hydroxylated α-cristobalite SiO2(101) (single silanols, 4.9 OH/nm²), band of the C-C stretch of CH2 bonded to C and Si (mixed with the C-C stretch of CH3 bonded to C; one mode per cell) at the reacting site after the step O-H* + Si(nPr)(OMe)3 → O-Si(nPr)(OMe)2* + MeOH, 1.6 nm² surface cell by r²SCAN+rVV10 (remark: the product may have lower forms) → mean length of the bonds involved in the stretch 1.538 Å, interatomic force constant along the bond axis, from the Cartesian Hessian 16.3 eV/Å², participation of the named motion in the band 27 %
(0001)-oriented β-Si3N4 with 6.0 NH2 and 6.0 NH surface species per nm², band of the antisymmetric N-H stretch of weakly hydrogen-bonded NH2 bonded to Si (one mode per cell) at the reacting site after the step N-H* + N-HfCl3* → (N)2HfCl2* + HCl (earlier: HfCl4 binds at N-H and loses Cl as HCl), 1.5 nm² surface cell by r²SCAN+rVV10 (remark: the product may have lower forms) → mean length of the bonds involved in the stretch 1.007 Å, interatomic force constant along the bond axis, from the Cartesian Hessian 42.8 eV/Å², H-bond length, H to Cl or N 2.42 Å
otherwise H-covered Si(001)-2×1, band of the antisymmetric Si-H stretch of SiH3 bonded to Ge (2 modes per cell) at the reacting site after the step SiH3CH3(g) → SiH3* + CH3* (at the two atoms of one dimer (bare Si and bare Ge)), 2.4 nm² cell by r²SCAN+rVV10 (remark: the product may have lower forms) → mean length of the bonds involved in the stretch 1.485 Å, interatomic force constant along the bond axis, from the Cartesian Hessian 16.6 eV/Å²